Calculated properties

[PBEsol] Cs₂KRbAg₂Sb₂ [Pm]: formation energy per atom = -0.37 eV atom⁻¹
[MACE-MPA-0 (machine-learned potential)] La₃In₂Al [P3̄m1]: formation energy per atom = -0.46 eV atom⁻¹
[WC] MgAgBi [P4/nmm]: formation energy per atom = -0.15 eV atom⁻¹
[r2SCAN+SOC] SrMgAg2Zn2 [P-3m1]: formation energy per atom = -0.22 eV atom⁻¹
[r2SCAN+rVV10] BaZnGa₃ [I4̄m2]: formation energy per atom = -0.47 eV atom⁻¹
[r2SCAN] Fe₂Co [P3̄m1]: formation energy per atom = -0.17 eV atom⁻¹
[PBEsol] Gd₂Ru₃Pt [R3̄m]: formation energy per atom = -0.49 eV atom⁻¹
[r2SCAN+rVV10] Cu₂Co₂PtNi [P4/mmm] (remark: doubtful: it includes the strain energy of another functional's geometry): formation energy per atom = 0.06 eV atom⁻¹
[PBEsol] MgY₄Ga₃ [P4/mmm]: formation energy per atom = -0.51 eV atom⁻¹
[mBEEF] BaHfN2 [P4/nmm]: formation energy per atom = -1.57 eV atom⁻¹
[SCAN+rVV10] CsNaCdS₂ [I4̄m2]: formation energy per atom = -1.19 eV atom⁻¹
[rev-vdW-DF2] SnC₂N₂S₂ [P1̄] (remark: doubtful: it includes the strain energy of another functional's geometry): formation energy per atom = 0.06 eV atom⁻¹
[PBEsol] BaSrAu₂P₂ [Imm2]: formation energy per atom = -0.94 eV atom⁻¹
[r2SCAN] CaTi₂Cu₃ [P4/mmm] (remark: doubtful): formation energy per atom = -0.03 eV atom⁻¹
[MACE-MPA-0+D3(BJ) (machine-learned potential)] Zr₃S₄Se₂ [P31m]: formation energy per atom = -1.54 eV atom⁻¹
[HSE06+D3(BJ)] PdSnSe4 [C2/m]: formation energy per atom = -0.39 eV atom⁻¹
[PBEsol] MgCd₂Sn [P4/mmm]: formation energy per atom = -0.07 eV atom⁻¹
[PBEsol] Cd₂BeSeTe₂ [Imm2]: formation energy per atom = -0.39 eV atom⁻¹
[revTPSS] ordered Ba₀.₂₅Sr₀.₇₅Cl₂ [Pm3̄m] (remark: doubtful: it includes the strain energy of another functional's geometry): formation energy per atom = -2.60 eV atom⁻¹
[HSE06] RbNa₂AgO₂ [Pnnm]: formation energy per atom = -0.96 eV atom⁻¹
[r2SCAN+D3(BJ)-ATM] ordered In₀.₆Ga₀.₄Sb [Cm] (remark: doubtful: it includes the strain energy of another functional's geometry): formation energy per atom = -0.20 eV atom⁻¹
[r2SCAN+rVV10] HfSn₂SSe₅ [P3m1]: formation energy per atom = -0.83 eV atom⁻¹
[HSE06] Ge₇C₃ [Imm2]: formation energy per atom = 0.57 eV atom⁻¹
[PBEsol] Zr₂RuSi₂ [Immm]: formation energy per atom = -0.97 eV atom⁻¹
[r2SCAN+D3(BJ)] Cu₂ScAlCl₈ [C2]: formation energy per atom = -1.58 eV atom⁻¹
[SevenNet-l3i5 (machine-learned potential)] BaMg₂O₃ [P3̄m1]: formation energy per atom = -2.31 eV atom⁻¹
[HSE06] RbCdIrBr4Cl2 [C2]: formation energy per atom = -1.09 eV atom⁻¹
[optB86b-vdW] Fr₂Au₆Se₃S [Cm] (remark: doubtful: it includes the strain energy of another functional's geometry): formation energy per atom = -0.41 eV atom⁻¹
[r2SCAN+D3(BJ)] NbReMo2Se8 [Pmm2]: formation energy per atom = -0.68 eV atom⁻¹
[r2SCAN+rVV10] NiAl₂S₄ [C2/m]: formation energy per atom = -1.09 eV atom⁻¹
[SOGGA11] LiGaTe₂ [P3m1] (remark: doubtful: it includes the strain energy of another functional's geometry): formation energy per atom = -0.40 eV atom⁻¹
[r2SCAN] NaAuS2 [P4/mbm]: formation energy per atom = -0.59 eV atom⁻¹